Computed values

Task: estimate the r2SCAN+rVV10 result for the etch step HF(g) → F (on 3 Pd) + H (on 3 Pd) (HF breaking its H-F bond) on clean Pd(111) surface (lateral cell area of 1.05 nm²) (remark: r2SCAN+rVV10's magnetism here may be an artefact).
Answer: r(F-H) at the TS, bond broken 1.52 Å and ν_imag of the transition state (lower bound) 672 cm^-1

Q: What does r2SCAN+rVV10 give for the etch step HF(g) → F (on 1 Al) + H (on 1 Al and 2 Ni) (HF breaking its H-F bond) on bare NiAl(110) (0.92 nm² cell)?
A: The r(F-H) at the TS, bond broken is 1.14 Å and the ν_imag of the transition state (lower bound) is 804 cm^-1.

Task: estimate the r2SCAN+rVV10 result for the etch step HF(g) → F (on 1 In) + H (on 1 O) (HF splitting its H-F bond, starting over Zn and O) on amorphous InGaZnO₄ surface bearing 6.9 OH per square nanometre (lateral cell area of 1.16 nm²) (remark: one patch of a glass that a learned potential made; the surface is metastable, as it has a lower form).
Answer: r(F-H) at the TS, bond broken 1.02 Å and ν_imag of the transition state (lower bound) 55 cm^-1

Task: estimate the r2SCAN+rVV10 result for the reaction F* + H* → HF(g) (recombinative desorption) at an atom of a step's edge and the lower terrace's nearest (Si-F and C-H) on 4H-polytype SiC, (0001̄) surface with bilayer steps, remaining dangling bonds terminated by H (2.62 nm² slab cell) (remark: the saddle may be that of another motion).
Answer: R(F-H) in the transition-state geometry, new bond 0.95 Å, d(C–H) at the TS (bond cleaved) 3.70 Å, d(Si–F) at the TS (bond cleaved) 2.01 Å and lower bound on the magnitude of the imaginary frequency at the transition state 342 cm^-1